DFT results

Calculations on the formation of Ta(HBr)N* from Ta(NH)Br* on the N-terminated (10-11) facet of ε-phase TaN with rev-vdW-DF2 yield a nitrogen-hydrogen distance in the activated complex (bond being broken) of 2.39 Å, a Br-H bond length in the transition state (forming bond) of 1.48 Å, a rigid-slab imaginary frequency at the first-order saddle point, given as a positive number of 130 cm^-1, a net Bader charge on the adsorbate in the activated complex of -0.02 e and a change in forward activation energy on including zero-point energy of -0.15 eV.
Calculations on the reaction Mo(NH3)* → Mo(NH2)* + H* on Mo/N-terminated β-Mo2N(001) with rev-vdW-DF2 (remark: the barrier may be too low, as DFT didn't follow the whole path) yield a nitrogen-hydrogen distance in the activated complex (bond being broken) of 1.43 Å, a rigid-slab imaginary frequency at the first-order saddle point, given as a positive number of 1266 cm^-1, a net Bader charge on the adsorbate in the activated complex of 0.05 e and a change in forward activation energy on including zero-point energy of -0.19 eV.
With rev-vdW-DF2, we obtain for the reaction CHNH* → HCN* + H* on Si-terminated ZrSi2(021) (axes c < a < b) a nitrogen-hydrogen distance in the activated complex (bond being broken) of 1.51 Å, a rigid-slab imaginary frequency at the first-order saddle point, given as a positive number of 991 cm^-1, a net Bader charge on the adsorbate in the activated complex of -1.79 e and a change in forward activation energy on including zero-point energy of -0.22 eV.
With rev-vdW-DF2, we obtain for the surface reaction NH3* + F* → NH2* + HF* on the Si-terminated CoSi2(111) surface a nitrogen-hydrogen distance in the activated complex (bond being broken) of 1.80 Å, a H-F bond length in the transition state (forming bond) of 0.96 Å, a rigid-slab imaginary frequency at the first-order saddle point, given as a positive number of 94 cm^-1, a net Bader charge on the adsorbate in the activated complex of -0.74 e and a change in forward activation energy on including zero-point energy of -0.09 eV.
Calculations on the reaction dmap* + NH3* → Hdmap* + NH2* on Ni(111) (Hdmap: 1-dimethylamino-2-propanol, dmap: 1-dimethylamino-2-propoxide) with rev-vdW-DF2 yield a nitrogen-hydrogen distance in the activated complex (bond being broken) of 1.57 Å, an O-H bond length in the transition state (forming bond) of 1.06 Å, a rigid-slab imaginary frequency at the first-order saddle point, given as a positive number of 163 cm^-1, a net Bader charge on the adsorbate in the activated complex of -0.41 e and a change in forward activation energy on including zero-point energy of -0.11 eV.
Calculations on NH* dissociation to H* and N* on the W(110) surface with rev-vdW-DF2 yield a nitrogen-hydrogen distance in the activated complex (bond being broken) of 1.36 Å, a rigid-slab imaginary frequency at the first-order saddle point, given as a positive number of 1436 cm^-1, a net Bader charge on the adsorbate in the activated complex of -1.21 e and a change in forward activation energy on including zero-point energy of -0.18 eV.
Calculations on CH2CNH* dissociation to CH2CN* + H* at the (111) surface of copper with rev-vdW-DF2 yield a nitrogen-hydrogen distance in the activated complex (bond being broken) of 1.46 Å, a rigid-slab imaginary frequency at the first-order saddle point, given as a positive number of 1135 cm^-1, a net Bader charge on the adsorbate in the activated complex of -0.29 e and a change in forward activation energy on including zero-point energy of -0.22 eV.
With rev-vdW-DF2, we obtain for the reaction NHN* → N2* + H* on Hf/N-terminated HfN(100) (remark: the program warned about an electronic state) a nitrogen-hydrogen distance in the activated complex (bond being broken) of 1.42 Å, a rigid-slab imaginary frequency at the first-order saddle point, given as a positive number of 942 cm^-1, a net Bader charge on the adsorbate in the activated complex of -1.29 e and a change in forward activation energy on including zero-point energy of -0.18 eV.
Calculations on Ti(NH2)Br2* dissociation to Ti(NH)Br2* + H* on the TiN(100) surface exposing both N and Ti with rev-vdW-DF2 yield a nitrogen-hydrogen distance in the activated complex (bond being broken) of 1.39 Å, a rigid-slab imaginary frequency at the first-order saddle point, given as a positive number of 1265 cm^-1, a net Bader charge on the adsorbate in the activated complex of -0.18 e and a change in forward activation energy on including zero-point energy of -0.16 eV.
Calculations on acac(ads) + N2H4(ads) → Hacac(ads) + NH2NH(ads) on Rh(111) (Hacac: acetylacetone (enol), acac: acetylacetonate) with rev-vdW-DF2 yield a nitrogen-hydrogen distance in the activated complex (bond being broken) of 1.57 Å, an O-H bond length in the transition state (forming bond) of 1.08 Å, a rigid-slab imaginary frequency at the first-order saddle point, given as a positive number of 289 cm^-1, a net Bader charge on the adsorbate in the activated complex of -0.67 e and a change in forward activation energy on including zero-point energy of -0.12 eV.
Calculations on the NiSi(010) surface step CNH2(ad) → CNH(ad) + H(ad) (Ni/Si-terminated, cell edges b < a < c) with rev-vdW-DF2 yield a nitrogen-hydrogen distance in the activated complex (bond being broken) of 1.54 Å, a rigid-slab imaginary frequency at the first-order saddle point, given as a positive number of 1284 cm^-1, a net Bader charge on the adsorbate in the activated complex of -1.54 e and a change in forward activation energy on including zero-point energy of -0.23 eV.
Calculations on CNH* dissociation to CN* + H* on the CoSi(100) surface exposing both Co and Si with rev-vdW-DF2 yield a nitrogen-hydrogen distance in the activated complex (bond being broken) of 1.48 Å, a rigid-slab imaginary frequency at the first-order saddle point, given as a positive number of 1054 cm^-1, a net Bader charge on the adsorbate in the activated complex of -0.51 e and a change in forward activation energy on including zero-point energy of -0.16 eV.
Calculations on CH3NH* dissociation to CH3N* + H* on the IrAl(110) surface exposing both Al and Ir with rev-vdW-DF2 yield a nitrogen-hydrogen distance in the activated complex (bond being broken) of 1.33 Å, a rigid-slab imaginary frequency at the first-order saddle point, given as a positive number of 1297 cm^-1, a net Bader charge on the adsorbate in the activated complex of -0.95 e and a change in forward activation energy on including zero-point energy of -0.22 eV.
With rev-vdW-DF2, we obtain for the reaction NH* → H* + N* on Al/Ni-terminated NiAl(110) precovered with 10.7 O per nm² (in-plane cell area 0.94 nm²) (remark: the surface itself rearranges) a nitrogen-hydrogen distance in the activated complex (bond being broken) of 1.59 Å, a rigid-slab imaginary frequency at the first-order saddle point, given as a positive number of 1006 cm^-1, a net Bader charge on the adsorbate in the activated complex of -1.69 e and a change in forward activation energy on including zero-point energy of -0.17 eV.
Calculations on NH2N* dissociation to NHN* + H* at the (110) surface of molybdenum with rev-vdW-DF2 yield a nitrogen-hydrogen distance in the activated complex (bond being broken) of 1.45 Å, a rigid-slab imaginary frequency at the first-order saddle point, given as a positive number of 1272 cm^-1, a net Bader charge on the adsorbate in the activated complex of -1.07 e and a change in forward activation energy on including zero-point energy of -0.23 eV.
Calculations on NH2NH* dissociation to NH2N* + H* at the (0001) surface of ruthenium with rev-vdW-DF2 yield a nitrogen-hydrogen distance in the activated complex (bond being broken) of 1.47 Å, a rigid-slab imaginary frequency at the first-order saddle point, given as a positive number of 1251 cm^-1, a net Bader charge on the adsorbate in the activated complex of -0.38 e and a change in forward activation energy on including zero-point energy of -0.21 eV.